Computed values

| Crystal | Case | Method | Remark | Barrier to hop into a neighbouring Zr vacancy [eV] |
|---|---|---|---|---|
| Sb substituted at the Zr position in non-crystalline Zr41Si11N48 | averaged over the different sites | r2SCAN | not checked against measurements; a learned potential made the glass; some hops don't start from their lowest state; other atoms move most in some hops; sites were chosen for an easy hop of the host's atom | 0.74 |